First-principles data

r2SCAN meta-GGA gives monoclinic Cs2Na2LiBr5 [C2/m, no. 12] (remark: doubtful: the cell and its end members may not have kept one structure) an energy of mixing from Cs2Li3Br5 and Cs2Na3Br5 in the C2/m structure of 35.64 meV/atom.